{"compound": "addition reaction MoOCl3 + N2H4 → Mo(NH2NH)(OH)Cl3 in the gas phase", "method": "transition-state theory with Eckart tunneling on ωB97M-V//ωB97X-D3(BJ)", "remark": "not checked against measurements; may be far slower at low pressure; the pair may be trapped as a complex", "log10 of the reaction probability per collision (100 °C, high-pressure limit)": -12.5, "log10 of the reaction probability per collision (200 °C, high-pressure limit)": -11.4, "log10 of the reaction probability per collision (300 °C, high-pressure limit)": -10.6, "log10 of the reaction probability per collision (400 °C, high-pressure limit)": -9.9}
{"compound": "gas-phase reaction Hf(OMe)3(OEt) → Hf(OMe)3 + OEt", "method": "a collision-limit estimate on ωB97M(2)//PBE0-D3(BJ)", "remark": "not checked against measurements", "log10 of an upper bound on the high-pressure rate constant in s⁻¹ (200 °C)": -33.8, "log10 of an upper bound on the high-pressure rate constant in s⁻¹ (300 °C)": -24.3, "log10 of an upper bound on the high-pressure rate constant in s⁻¹ (400 °C)": -17.6}
{"compound": "the transition state of the gas-phase protolysis Si(CH3)(N(CH3)2)(NH2)2 + NH3 → Si(N(CH3)2)(NH2)3 + CH4", "system": "singlet path", "method": "ωB97X-D3(BJ)", "H-C distance (forming bond) [Å]": 1.57, "H-C Mayer bond order (forming bond)": 0.37}
{"compound": "the reaction CH3CCHC(CH2)O* → CH2C(O)CHC* + CH3* on Al-terminated Ni2Al3(10-11)", "method": "harmonic transition-state theory on optB88-vdW//rev-vdW-DF2", "remark": "the same calculation in rev-vdW-DF2 missed its lab check on barriers", "log10 of the forward rate constant in s⁻¹ (200 °C)": 3.8, "log10 of the forward rate constant in s⁻¹ (300 °C)": 5.5, "log10 of the forward rate constant in s⁻¹ (400 °C)": 6.7, "log10 of the backward rate constant in s⁻¹ (300 °C, per site at unit coverages)": -4.1}
{"compound": "2H-AlN", "system": "Hf-Zr pair (Hf_Al–Zr_Al), ground-state configuration in each charge state", "method": "hybrid DFT (HSE06)", "remark": "its two charges lie on unlike sites or axes; not checked against measurements", "transition level above valence band (+1/0) [eV]": 4.17, "pressure coefficient of the transition level's height above the valence band (+1/0) [meV/GPa]": -1, "pressure coefficient of the transition level's depth below the conduction band (+1/0) [meV/GPa]": 45}
{"compound": "gas-phase reaction Hf(N(CH3)2)3Cp + HOSiH2OSiH2OH → Hf(OSiH2OSiH2OH)(N(CH3)2)2Cp + HN(CH3)2", "system": "second reactant: a molecular model of a pair of neighbouring silanols; surface modeled: silica", "method": "ωB97X-D3(BJ)", "H-O distance (new bond in the first product) [Å]": 0.99, "H-O Mayer bond order (new bond in the first product)": 0.84}
{"compound": "bilayer of GaSe-type Ga2SSe (S-Ga-Ga-Se from the bottom) midway between AbbA BaaB and AbbA CbbC stacking", "system": "atomic planes listed from the bottom, A/B/C for anions and a/b/c for cations", "method": "optB86b-vdW", "remark": "not checked against measurements", "electrostatic potential step (vacuum above minus below) [mV]": 503.3}
{"compound": "O vacancy with added NH near the interface of SiO2 on the polar faces of GaN", "system": "0.7 Å from the Ga-face GaN (0001) interface (interface 1) into the amorphous SiO2", "method": "hybrid DFT (HSE06)", "remark": "one site in one model", "net spin moment (charge state +2) [μB]": 0.00}
{"compound": "GaP", "space_group": "F-43m, No. 216", "system": "Ga-site As at the 90° P-core Shockley partial, Burgers vector 1/6⟨112⟩, line along ⟨110⟩, glide plane (111), core structure: glide set, with the double-period reconstruction, one defect per 15.4 Å of line", "method": "DFT (r2SCAN)", "remark": "not checked against measurements", "transition level above the bulk valence band (+2/+1, in the bulk) [eV]": 0.43, "transition level above the bulk valence band (+1/0, in the bulk) [eV]": 0.87}
{"compound": "beryllium-doped c-BN (F-43m) (Be on 3.12% of B sites, 2.7×10²¹ Be atoms per cm³)", "system": "periodic dopants in the neutral charge state, lattice vectors of the r2SCAN-relaxed undoped host, spin-orbit effects omitted", "method": "HSE06 on r2SCAN geometries", "remark": "not checked against measurements", "number of free holes per dopant": 1, "calculated band gap of the undoped host [eV]": 5.785}
{"compound": "amorphous In-Ga oxide (In:Ga = 1:2)", "system": "In atom (bonded to 5 O; 3.45 Å from the defect) at interstitial H (charge -1; as H on metal; nearest metals In at 1.8 Å, Ga at 2.3 Å, Ga at 2.5 Å, In at 3.0 Å and In at 3.1 Å)", "method": "HSE06 on r2SCAN geometries", "remark": "such values missed their lab check, which had only other elements; a learned potential made the glass; usually not the lowest form at this charge", "quadrupole coupling C_Q of ¹¹⁵In [MHz]": 345}
{"compound": "initially bare Si0.5Ge0.5(100), with buckled dimers (p(2×2)), after adsorbing 3.3 H per nm²", "system": "1.23 nm² cell", "method": "r2SCAN+rVV10", "remark": "one random arrangement of the alloy", "mean Bader charge before the modification (surface Ge bonded to 1 H of the added atoms) [e]": 0.00, "mean Bader charge after the modification (surface Ge bonded to 1 H of the added atoms) [e]": 0.12, "mean length of the intact back bonds to Ge, Si before the modification (surface Ge bonded to 1 H of the added atoms) [Å]": 2.477, "mean length of the intact back bonds to Ge, Si after the modification (surface Ge bonded to 1 H of the added atoms) [Å]": 2.430}
{"compound": "the aqueous cleavage of the V-O bond of VO(OH)2-OVO(OH)2 (a cluster model of V2O5) by H3PO4", "system": "3 further explicit waters, etchant at 1 mol/L, a path on which the metal first binds the new group", "method": "LC-ωPBE-D3(BJ)/SMD//B3LYP-D4", "remark": "this method missed its lab check; includes the metal's uptake of water; the metal may hold too few waters; forms with a further bridge, which can be much lower, were left out", "Gibbs energy of the second intermediate relative to the separated reactants (with the bond whole and a new group other than water on the metal, 25 °C) [kJ/mol]": 26.7}
{"compound": "inward N diffusion at the C54 TiSi2(131) surface with Si/Ti termination", "system": "axes a < b < c, the most weakly bound atom of an adsorbed layer of 5.4 N atoms/nm² (4 per cell), with the others left on the surface, from its most stable site up to 2.15 Å deep to that 2.15 to 4.3 Å deep", "method": "rev-vdW-DF2", "remark": "not checked against measurements; metastable, as a structure with a displaced host atom lies lower", "overall barrier (without zero-point energy) [eV]": 2.03, "zero-point correction to the barrier [eV]": -0.02, "rate prefactor (300 °C) [s⁻¹]": 7.7e+12}
{"compound": "amorphous SiO2 with 4.1 F per nm²", "system": "etch step (*O)3SiF + HF(g) → (*O)2SiF2 + *OH (HF breaking the Si-O back bond), at the Si that starts bonded to F at 1.56, O at 1.61, O at 1.62 and O at 1.64 Å, whose 1.64 Å bond breaks, 1.45 nm² cell", "method": "transition-state theory on r2SCAN+rVV10", "remark": "this method missed its lab check on barriers; one patch of a glass that a learned potential made; one site of one small amorphous model; the surface is metastable, as it has a lower form", "log10 of the rate of crossing the barrier in s⁻¹ (from the gas at 1 Torr, per free site, 25 °C)": -12.4, "log10 of the rate of crossing the barrier in s⁻¹ (from the gas at 1 Torr, per free site, 250 °C)": -6.1, "log10 of the rate of crossing the barrier in s⁻¹ (from the gas at 1 Torr, per free site, 600 °C)": -2.6, "log10 of the rate constant of crossing the barrier in s⁻¹ (from the adsorbed state, 25 °C)": -7.9, "log10 of the rate constant of crossing the barrier in s⁻¹ (from the adsorbed state, 250 °C)": 0.4, "log10 of the rate constant of crossing the barrier in s⁻¹ (from the adsorbed state, 600 °C)": 4.8}
{"compound": "bixbyite In2O3", "system": "Ga-O pair (Ga_In–O_i), charge +1, spin 1/2, on the In site with 6 O at a mean 2.19 Å, about C1 symmetry, nucleus: In with 6 O at 2.09 to 2.23 Å, 3.17 Å from the atom with the most spin", "method": "PBEsol on HSE06 geometries", "quadrupole coupling eQVzz/h of ¹¹⁵In [MHz]": 167, "net spin on the atom (in its Voronoi cell) [electrons]": 0.000}